MgVN2 (magnesium vanadium nitride) [R-3m] by r2SCAN+D3(BJ)-ATM (remark: doubtful: it includes the strain energy of another functional's geometry) -> E_form -1.22 eV atom⁻¹
Cu2InAlTe4 [I-4] by HSE06 -> E_form -0.47 eV atom⁻¹